Simulation summary

Formula; Space group; System; Functional; Remark; Result
CuAgBaSe₂; Cmme; -; HSE12+SOC; -; calculated bandgap energy 2.19 eV
AlPtCoTi; F4̄3m; -1.2% uniaxial strain parallel to [001]; PET-OMat-S (machine-learned potential); -; "E_strained − E_unstrained 0.775 meV/atom; uniaxial stress (tension positive) -1.557 GPa"
Al₂Cr₃NbC₂; P3m1; -1% (0001) biaxial strain; HISS; doubtful: the average over energy may be far from the value at the Fermi level itself, and can even change the other way; DOS within ~0.2 eV of EF 0.253 states/eV per atom
SiH4; I-43m; -; HSE06+D3; -; electron band mass 0.94 m0
TaTiO₄; I4̄m2; +1.6% (001) biaxial strain; DFT (PBEsol); -; average volume per atom 12.3 A^3/atom
AlGaZnSe₄; I4̄; cell parameters taken from ZnGaAlS₄; DFT (r2SCAN); -; "mean nearest-neighbor separation 2.347 Å; average nearest-neighbor distance at the 3-coordinate Se site 2.361 Å"
SnZnCu₂S₄; I4̄2m; +0.75% uniaxial strain parallel to [110]; DFT (LDA); -; "E_strained − E_unstrained 0.308 meV/atom; uniaxial stress (tension positive) 0.672 GPa"
RhTi; P4/mmm; -3% uniaxial strain parallel to [001]; rSCAN; doubtful: the average over energy may be far from the value at the Fermi level itself, and can even change the other way; DOS within ~0.2 eV of EF 1.277 states/eV per atom
ZnCd₂S₃; Cc; -; DFT (PBEsol); -; average nearest-neighbor distance at the 4-coordinate Zn site 2.332 Å
Ir₇Y₄Si₆; Im3̄m; -; DFT (PBEsol); -; "Hill-averaged Poisson ratio 0.247; aggregate compressional wave velocity VP 5.396 km s⁻¹; polycrystalline shear wave velocity 3.129 km s⁻¹; θD from elastic constants 408.4 K"
Co₂WNb₂Ti; I4mm; -1.5% (001) biaxial strain; DFT (r2SCAN); -; εzz (z normal to the (001) plane) 1.329 %
TaVMn; Imma; -; MVS; -; DOS within ~0.2 eV of EF 0.916 states/eV per atom
Zn₄CdMgSe₆; P3m1; -; DFT (PBEsol); doubtful; static dielectric constant ε0 9.9
SnCd₄O₅; I4; -; hybrid DFT (HSE06); -; calculated lowest direct bandgap 2.568 eV
B2 AlFe; -; +0.8% (111) biaxial strain; DFT (LDA); -; net spin moment 0.30 μB per atom
Sb₄Te₃; R3̄m; -4.5% uniaxial strain parallel to [112̄0]; DFT (r2SCAN); -; calculated bandgap energy 0.00 eV
NbTaAsN; Cm; -; PET-MAD-S 1.6 (machine-learned potential); -; lowest zone-center optical phonon frequency (negative if imaginary) 125.7 cm-1
NbCrN₂; Cm; -; DFT (PBEsol); -; enthalpy of formation -0.98 eV atom⁻¹
HfNb3O8; R-3m; -; DFT (r2SCAN); -; enthalpy of formation -2.83 eV atom⁻¹
delafossite AlCuO₂; R3̄m; +3% uniaxial strain parallel to [11̄00]; hybrid DFT (HSE06); -; E_strained − E_unstrained 6.513 meV/atom
Al₂Rb₂As₂O; C2/m; -; MACE-MPA-0 (machine-learned potential); -; "isotropic shear modulus μ (Hill approximation) 20.32 GPa; Hill-averaged Young's modulus 50.11 GPa; Hill-averaged Poisson ratio 0.233; aggregate compressional wave velocity VP 3.937 km s⁻¹; polycrystalline shear wave velocity 2.322 km s⁻¹; θD from elastic constants 263.4 K"
VTe₂; P6₃mc; +2.25% (0001) biaxial strain; r2SCAN+SOC; -; "DOS within ~0.2 eV of EF 0.702 states/eV per atom; maximum atom-resolved spin moment 1.601 Bohr magnetons; maximum magnitude of the site-projected orbital moment 0.061 Bohr magnetons"
ordered Mg₀.₅Cd₀.₅TlF₃; P4/mmm; at p = 6 GPa; M06-HF; -; calculated lowest direct bandgap 11.66 eV
MgRuCo2C; P4/mmm; -; DFT (r2SCAN); -; enthalpy of formation 0.01 eV atom⁻¹
LiNbS2; P-6m2; -; WC; -; calculated lowest direct bandgap 1.035 eV
La2Pd3Au4; Fmmm; -; DFT (PBEsol); -; DOS within ~0.2 eV of EF 0.395 states/eV per atom
PdCoCu4; Pmmm; -; DFT (PBEsol); -; "DOS within ~0.2 eV of EF 0.814 states/eV per atom; electron spin polarization in an energy window around EF -56.18 %; maximum atom-resolved spin moment 1.479 Bohr magnetons; magnetocrystalline anisotropy per atom (positive favours an easy axis over an easy plane) -0.015 meV/atom; E_MCA/V (easy axis positive) -0.203 MJ/m³; μ_orb of the most magnetic element 0.116 Bohr magnetons"
C₆H₈N₈O₈; C2/m; at p = 1.5 GPa; DD-PBE0; -; calculated lowest direct bandgap 2.845 eV
C₆N₆O₃; P2₁; (001)-plane biaxial strain: +2.25%, cell clamped out of plane; rVV10; -; electron band mass 2.69 m0
SbAlB2P4; P3m1; -; r2SCAN+D3(BJ); -; calculated bandgap energy 0.00 eV
Ga2SeTe2; Imm2; +2.25% uniaxial strain along [100]; DFT (r2SCAN); -; "E_strained − E_unstrained 3.029 meV/atom; uniaxial stress (tension positive) 1.412 GPa"
Pt₃Ta₂S₄Se₆; P3m1; -; r2SCAN-L; -; DOS within ~0.4 eV of EF 0.322 states/eV per atom